Simulation summary

- isolated In adatom at the A step of stepped Rh(111) (square microfacet): transition-state theory on r2SCAN+rVV10 with PBEsol's prefactor (remark: this method missed its lab check on barriers; the slab's magnetism may be an artefact; the prefactor is assumed, and may be tenfold off) per-path rate constant for interlayer exchange down the step at 25 °C 0.024 s⁻¹, per-path rate constant for interlayer exchange down the step at 100 °C 14 s⁻¹, per-path rate constant for interlayer exchange down the step at 250 °C 19000 s⁻¹, per-path rate constant for interlayer exchange down the step at 400 °C 1e+06 s⁻¹
- isolated Mn adatom at the A step of stepped Re(0001) (square microfacet): transition-state theory on PBEsol with r2SCAN+rVV10's prefactor (remark: the same calculation in r2SCAN+rVV10 missed its lab check on barriers; functionals disagree on its spin; the prefactor is assumed, and may be tenfold off) per-path rate constant for interlayer exchange down the step at 25 °C 180 s⁻¹, per-path rate constant for interlayer exchange down the step at 100 °C 18000 s⁻¹, per-path rate constant for interlayer exchange down the step at 250 °C 3.3e+06 s⁻¹, per-path rate constant for interlayer exchange down the step at 400 °C 5.9e+07 s⁻¹